Compound; System; Functional; Pb–N_ring bond distance [angstrom]; Shortest Pb–O(water) distance [angstrom]; Maximum Pb–O(water) bond length [angstrom]
aqueous [Pb(C2H3N3)(H2O)5]²⁺; "distorted pentagonal pyramidal, singlet, ligand bound by 1 ring N, protonated at ring N; ligand, in any protonation state: 1,2,4-triazole"; B3LYP-D4/C-PCM with no outer waters; 2.461; 2.654; 2.716